r2SCAN molecular dynamics predicts that the recoil ejection of Cl from the surface of chlorinated monoclinic HfO2(-111), with 2.3 terminal Cl and 6.9 bridging Cl per nm² (kick 25° from the outward normal at a random open azimuth to the Cl atom, which has 1 Cl-Hf bond to the surface and is outermost, 1.31 nm² cell at 0 K, one trajectory after a recoil of 6.091 eV) (remark: the fragment may still share charge with the slab where its flight was stopped) has a gain in potential energy (at 10.93 fs) of 0.85 eV, a gain in potential energy (at 21.52 fs) of 1.84 eV, a gain in potential energy (at 35.42 fs) of 2.72 eV, a gain in potential energy (at 48.72 fs) of 3.25 eV, a gain in potential energy (at 65.76 fs) of 3.61 eV and a gain in potential energy (at 83.97 fs) of 3.70 eV.
r2SCAN molecular dynamics predicts that one impact of a neutral 25 eV Ar atom on amorphous SiO₂ with free OH at a surface density of 1.4 groups/nm² (incident along the normal, aimed at a point 0.1 Å from the highest Si atom, on a line that passes 1.28 Å from O at the top and 1.96 Å from H 0.1 Å above the top, slab at 0 K, depths below the host's highest atom, negative above it) (remark: one trajectory, not a mean; a learned potential made the glass) has a gain in potential energy (at 1.2 fs) of -0.02 eV, a gain in potential energy (at 7.1 fs) of 0.13 eV, a gain in potential energy (at 13.1 fs) of 1.38 eV, a gain in potential energy (at 19.4 fs) of 5.61 eV, a gain in potential energy (at 28.3 fs) of 11.99 eV and a gain in potential energy (at 49.3 fs) of 11.33 eV.
r2SCAN molecular dynamics predicts that one impact of a neutral 8 eV He atom on clean (100)-oriented tungsten surface (incidence ⊥ surface, top-layer W 1.36 Å off the incident axis, another W 1.23 Å off it at depth 1.5 Å, slab T = 0 K, depth from the top host atom (+ below, − above)) (remark: one trajectory, not a mean) has a gain in potential energy (at 0.7 fs) of 0.03 eV, a gain in potential energy (at 4 fs) of 0.13 eV, a gain in potential energy (at 7.3 fs) of 0.37 eV, a gain in potential energy (at 10.8 fs) of 1.10 eV, a gain in potential energy (at 14.6 fs) of 3.28 eV and a gain in potential energy (at 19.1 fs) of 3.95 eV.
r2SCAN molecular dynamics gives one impact of a neutral 6.8 eV Xe atom on clean (111)-oriented platinum surface (impact at 30° to the surface normal on a slab at 0 K, incoming line at perpendicular distances of 1.91 and 0.58 Å from two uppermost Pt atoms, depth positive below the highest host atom and negative above) (remark: one trajectory, not a mean) a gain in potential energy (at 161.7 fs) of 2.68 eV, a gain in potential energy (at 197.7 fs) of 2.42 eV, a gain in potential energy (at 233.7 fs) of 2.97 eV, a gain in potential energy (at 269.7 fs) of 2.81 eV, a gain in potential energy (at 305.7 fs) of 2.32 eV and a gain in potential energy (at 347.7 fs) of 1.58 eV.
r2SCAN molecular dynamics gives the recoil ejection of SiF3 from the surface of Si₀.₅Ge₀.₅(100)(2×1) with one H at each end of every dimer, after taking up 2.4 × 10¹⁴ HF/cm² (4.088 eV center-of-mass recoil of SiF₃ along the outward normal, with its Si atom 1.01 Å below the highest atom and 1 Si-Ge bond to the substrate, cell area 1.22 nm², T = 0 K, one trajectory) a gain in potential energy (at 17.8 fs) of 0.59 eV, a gain in potential energy (at 37.3 fs) of 1.41 eV, a gain in potential energy (at 59.8 fs) of 2.10 eV, a gain in potential energy (at 89.8 fs) of 2.84 eV and a gain in potential energy (at 131.8 fs) of 3.29 eV.
r2SCAN molecular dynamics gives one impact of a neutral 50 eV Ar atom on chlorine-terminated silicon (100) in the 2×1 reconstruction (one Cl at each end of every dimer) (incident along the normal, aimed at a point 0.1 Å from the highest atom, which is Cl, on a line that passes 0.10 Å from Cl 1.9 Å above the top and 0.67 Å from Si at the top, slab at 0 K, depths below the host's highest atom, negative above it) (remark: one trajectory, not a mean) a gain in potential energy (at 54.7 fs) of 18.23 eV, a gain in potential energy (at 92.1 fs) of 28.63 eV, a gain in potential energy (at 133.7 fs) of 34.27 eV, a gain in potential energy (at 173.9 fs) of 33.63 eV, a gain in potential energy (at 215.9 fs) of 26.47 eV and a gain in potential energy (at 256.8 fs) of 24.86 eV.
r2SCAN molecular dynamics gives one impact of a neutral 30 eV Ar atom on graphite(0001) (incident along the normal, on a line that passes 0.08 Å from C at the top and 1.36 Å from C at the top, slab at 0 K, depths below the host's highest atom, negative above it) (remark: one trajectory, not a mean) a gain in potential energy (at 1.1 fs) of -0.03 eV, a gain in potential energy (at 6.5 fs) of 0.20 eV, a gain in potential energy (at 12 fs) of 2.26 eV, a gain in potential energy (at 17.9 fs) of 10.26 eV, a gain in potential energy (at 22.5 fs) of 15.48 eV and a gain in potential energy (at 29.4 fs) of 16.55 eV.
r2SCAN molecular dynamics gives the recoil ejection of O from the surface of bare α-Al2O3(1-102) (outermost O atom with 3 O-Al bonds to the surface, 11.69 eV recoil along the outward surface normal, 1.22 nm² cell, 0 K, single trajectory) a gain in potential energy (at 4.62 fs) of 1.37 eV, a gain in potential energy (at 9.76 fs) of 3.92 eV, a gain in potential energy (at 14.81 fs) of 5.89 eV, a gain in potential energy (at 22.38 fs) of 7.71 eV, a gain in potential energy (at 32.19 fs) of 9.04 eV and a gain in potential energy (at 44.05 fs) of 9.67 eV.
r2SCAN molecular dynamics gives one impact of a neutral 35 eV Ar atom on monolayer of MoS2 (incident along the normal, aimed at a point 0.1 Å from the middle of the widest gap between the top atoms, on a line that passes 1.73 Å from S at the top and 1.87 Å from S at the top, slab at 0 K, depths below the host's highest atom, negative above it) (remark: one trajectory, not a mean) a gain in potential energy (at 1 fs) of -0.02 eV, a gain in potential energy (at 6 fs) of 0.15 eV, a gain in potential energy (at 11 fs) of 1.21 eV, a gain in potential energy (at 16.2 fs) of 4.93 eV, a gain in potential energy (at 21.9 fs) of 11.91 eV and a gain in potential energy (at 28.8 fs) of 16.26 eV.
r2SCAN molecular dynamics gives the recoil ejection of H from the surface of β-Si3N4(0001) with 6.0 Si-H and 6.0 NH per nm² (individual trajectory of hydrogen recoiling perpendicularly outward from the very top of the slab, initial kinetic energy 4.375 eV, 1 H–Si bond to the surface, 0 K, 1.50 nm² cell) a gain in potential energy (at 1.94 fs) of 1.00 eV, a gain in potential energy (at 4.3 fs) of 2.41 eV, a gain in potential energy (at 7.55 fs) of 3.35 eV, a gain in potential energy (at 11.97 fs) of 3.76 eV and a gain in potential energy (at 17.65 fs) of 3.97 eV.
r2SCAN molecular dynamics gives one impact of a neutral 15 eV Ar atom on bare Ru(0001) (incident along the normal, aimed at a point 0.1 Å from the middle of the widest gap between the top atoms, on a line that passes 1.46 Å from Ru at the top and 1.58 Å from Ru at the top, slab at 0 K, depths below the host's highest atom, negative above it) (remark: one trajectory, not a mean) a gain in potential energy (at 56.7 fs) of 7.31 eV, a gain in potential energy (at 76 fs) of 8.36 eV, a gain in potential energy (at 91.2 fs) of 7.79 eV, a gain in potential energy (at 105.4 fs) of 6.88 eV, a gain in potential energy (at 119.4 fs) of 7.37 eV and a gain in potential energy (at 133.4 fs) of 7.24 eV.
r2SCAN molecular dynamics gives the recoil ejection of Cl from the surface of initially bare Cu(111), then modified (added Cl: 4.6 per nm²) (kick along the outward normal to the Cl atom, which has 3 Cl-Cu bonds to the surface and is outermost, 0.66 nm² cell at 0 K, one trajectory after a recoil of 3.74 eV) a gain in potential energy (at 13.36 fs) of 0.67 eV, a gain in potential energy (at 25.07 fs) of 1.44 eV, a gain in potential energy (at 42.01 fs) of 2.20 eV, a gain in potential energy (at 63.47 fs) of 2.74 eV and a gain in potential energy (at 85.17 fs) of 3.01 eV.